First-principles data

Calculations on vacancy-compensated Sr-doped Pca2₁ ZrO<sub>2</sub>, Sr on 3.12% of cation sites and vacancies on 1.56% of O sites (Zr<sub>31</sub>SrO<sub>63</sub> SQS (one configuration), (001) film, in-plane strain +2% biaxial, single domain, long axis labelled 1, polarization axis labelled 3 with its sense taken from the fluorite parent) with GGA-PBEsol (remark: not checked against measurements) yield an elastic constant C<sub>11</sub> of 240 GPa, an elastic constant C<sub>22</sub> of 328 GPa, an elastic constant C<sub>33</sub> of 319 GPa, an elastic constant C<sub>23</sub> of 102 GPa, an elastic constant C<sub>13</sub> of 74 GPa and an elastic constant C<sub>12</sub> of 74 GPa. Calculations on In and Gd co-doped wurtzite AlN (4.17% and 4.17% of cation sites, respectively) (σ = 0, monodomain, single SQS configuration, Al<sub>44</sub>In<sub>2</sub>Gd<sub>2</sub>N<sub>48</sub>) with r²SCAN (remark: not checked against measurements) yield an elastic constant C<sub>11</sub> of 367 GPa, an elastic constant C<sub>12</sub> of 136 GPa, an elastic constant C<sub>13</sub> of 109 GPa, an elastic constant C<sub>33</sub> of 352 GPa and an elastic constant C<sub>44</sub> of 110 GPa. With DFT-LDA, we obtain for wurtzite Al0.67Sc0.33N with Ca on 4.17% of the cation sites and O on 4.17% of the anion sites (stress-free, one quasi-random Al30Sc16Ca2N46O2 cell, single domain) (remark: not checked against measurements) an elastic constant C<sub>11</sub> of 295 GPa, an elastic constant C<sub>12</sub> of 164 GPa, an elastic constant C<sub>13</sub> of 138 GPa, an elastic constant C<sub>33</sub> of 164 GPa and an elastic constant C<sub>44</sub> of 104 GPa. With r²SCAN, we obtain for HfO<sub>2</sub> (Pca2₁) doped with Ti at 18.8% of the cation sublattice (cell and ions relaxed to zero stress, single Hf<sub>26</sub>Ti<sub>6</sub>O<sub>64</sub> SQS cell, single-domain state, 1 along the long axis, 3 along P measured from the fluorite phase) (remark: not checked against measurements) an elastic constant C<sub>11</sub> of 150 GPa, an elastic constant C<sub>22</sub> of 356 GPa, an elastic constant C<sub>33</sub> of 349 GPa, an elastic constant C<sub>23</sub> of 87 GPa, an elastic constant C<sub>13</sub> of -1 GPa and an elastic constant C<sub>12</sub> of 37 GPa. Calculations on polar orthorhombic (Pca21) Hf<sub>0.5</sub>Zr<sub>0.5</sub>O<sub>2</sub> (Hf<sub>16</sub>Zr<sub>16</sub>O<sub>64</sub> SQS (one configuration), (001) film, in-plane strain +3% biaxial, single domain, long axis labelled 1, polarization axis labelled 3 with its sense taken from the fluorite parent) with r²SCAN (remark: not checked against measurements) yield an elastic constant C<sub>11</sub> of 87 GPa, an elastic constant C<sub>22</sub> of 341 GPa, an elastic constant C<sub>33</sub> of 333 GPa, an elastic constant C<sub>23</sub> of 92 GPa, an elastic constant C<sub>13</sub> of 14 GPa and an elastic constant C<sub>12</sub> of 0.0 GPa. Calculations on polar orthorhombic (Pca21) ZrO2 with Ti on 12.5% of the cation sites ((001) film at 0% biaxial strain, one quasi-random Zr28Ti4O64 cell, single domain, axis 1 the long one and 3 along the polarization as counted from fluorite) with DFT-LDA (remark: not checked against measurements) yield an elastic constant C<sub>11</sub> of 354 GPa, an elastic constant C<sub>22</sub> of 383 GPa, an elastic constant C<sub>33</sub> of 362 GPa, an elastic constant C<sub>23</sub> of 122 GPa, an elastic constant C<sub>13</sub> of 100 GPa and an elastic constant C<sub>12</sub> of 140 GPa. Calculations on vacancy-compensated Ga-doped Pca2₁ Hf<sub>0.5</sub>Zr<sub>0.5</sub>O<sub>2</sub>, Ga on 12.5% of cation sites and vacancies on 3.12% of O sites (Hf<sub>14</sub>Zr<sub>14</sub>Ga<sub>4</sub>O<sub>62</sub> SQS (one configuration), (111) film, in-plane strain +2% biaxial, single domain, long axis labelled 1, polarization axis labelled 3 with its sense taken from the fluorite parent) with r²SCAN (remark: not checked against measurements; the polar phase is strongly distorted) yield an elastic constant C<sub>11</sub> of 245 GPa, an elastic constant C<sub>22</sub> of 339 GPa, an elastic constant C<sub>33</sub> of 345 GPa, an elastic constant C<sub>23</sub> of 113 GPa, an elastic constant C<sub>13</sub> of 61 GPa and an elastic constant C<sub>12</sub> of 97 GPa. Calculations on wurtzite AlN with Ga on 83.3% of the cation sites (stress-free, one quasi-random Ga40Al8N48 cell, single domain) with r²SCAN (remark: not checked against measurements) yield an elastic constant C<sub>11</sub> of 368 GPa, an elastic constant C<sub>12</sub> of 133 GPa, an elastic constant C<sub>13</sub> of 96 GPa, an elastic constant C<sub>33</sub> of 401 GPa and an elastic constant C<sub>44</sub> of 101 GPa. With DFT-LDA, we obtain for Zn and Si co-doped wurtzite GaN (16.7% and 16.7% of cation sites, respectively) (σ = 0, monodomain, single SQS configuration, Ga<sub>32</sub>Zn<sub>8</sub>Si<sub>8</sub>N<sub>48</sub>) (remark: not checked against measurements) an elastic constant C<sub>11</sub> of 359 GPa, an elastic constant C<sub>12</sub> of 138 GPa, an elastic constant C<sub>13</sub> of 105 GPa, an elastic constant C<sub>33</sub> of 402 GPa and an elastic constant C<sub>44</sub> of 94 GPa. With HSE, we obtain for Zr-doped Pca21 HfO<sub>2</sub>, 75% of cation sites, with (010)-layered dopants occupying adjacent cation planes in sequence (mechanically free, Zr<sub>24</sub>Hf<sub>8</sub>O<sub>64</sub> cell, monodomain, long axis as 1, polarization as 3, sign of P taken from the fluorite reference) (remark: not checked against measurements) an elastic constant C<sub>11</sub> of 363 GPa, an elastic constant C<sub>22</sub> of 410 GPa, an elastic constant C<sub>33</sub> of 402 GPa, an elastic constant C<sub>23</sub> of 132 GPa, an elastic constant C<sub>13</sub> of 103 GPa and an elastic constant C<sub>12</sub> of 139 GPa. Calculations on polar orthorhombic (Pca21) ZrO<sub>2</sub> (biaxially strained (-2%) (101) film, monodomain state, direction 1 the long axis and direction 3 the polar axis, with P measured from fluorite) with r2SCAN+rVV10 (remark: not checked against measurements) yield an elastic constant C<sub>11</sub> of 419 GPa, an elastic constant C<sub>22</sub> of 374 GPa, an elastic constant C<sub>33</sub> of 372 GPa, an elastic constant C<sub>23</sub> of 129 GPa, an elastic constant C<sub>13</sub> of 127 GPa and an elastic constant C<sub>12</sub> of 179 GPa. With r²SCAN, we obtain for HfO<sub>2</sub> (Pca2₁) doped with Ti at 6.25% of the cation sublattice (Hf<sub>30</sub>Ti<sub>2</sub>O<sub>64</sub> SQS (one configuration), (001) film, in-plane strain -3% biaxial, single domain, long axis labelled 1, polarization axis labelled 3 with its sense taken from the fluorite parent) (remark: not checked against measurements) an elastic constant C<sub>11</sub> of 495 GPa, an elastic constant C<sub>22</sub> of 424 GPa, an elastic constant C<sub>33</sub> of 449 GPa, an elastic constant C<sub>23</sub> of 167 GPa, an elastic constant C<sub>13</sub> of 148 GPa and an elastic constant C<sub>12</sub> of 219 GPa.